[r2SCAN+rVV10] a-SiOCN (11 at.% H, Si40O40N18C10H14 supercell), reaction Si-O + HBr → Si-Br + H-O of one molecule with one Si-O bond, at one 1.61 Å bond picked as typical, with the attacked Si bonded to 2 O, 1 N and 1 C, and the leaving O to 2 Si at an angle of 152° to the bond, with the molecule beside it, before it reacts (remark: the glass is a bond-switching model): Si–O distance for the scissile bond (attacked to departing atom) = 1.61 Å, Si(attacked)–Br(molecule) distance = 7.16 Å, distance of the transferred hydrogen atom from the molecule's bromine atom = 1.44 Å, O(leaving)–H(transferred) distance = 6.01 Å
[r2SCAN+rVV10] borophosphosilicate glass with three B and two P to 14 Si (modelled as Si28B6P4O75), reaction Si-O + HCl → Si-Cl + H-O of one molecule with one Si-O bond, at one 1.6 Å bond picked for a low product, with the attacked Si bonded to 4 O, and the leaving O to 1 B and 1 Si at an angle of 140° to the bond, with the molecule beside it, before it reacts (remark: the glass is a bond-switching model): Si–O distance for the scissile bond (attacked to departing atom) = 1.60 Å, Si(attacked)–Cl(molecule) distance = 4.11 Å, distance of the transferred hydrogen atom from the molecule's chlorine atom = 1.31 Å, O(leaving)–H(transferred) distance = 3.38 Å